MgCd2STe2 in P3m1 by DFT (r2SCAN) => volume 31.0 Å³/atom
Mo2WSe6 in Cm, external pressure of 0.5 GPa by PET-OMat-S+D3(BJ) (machine-learned potential) => volume 19.6 Å³/atom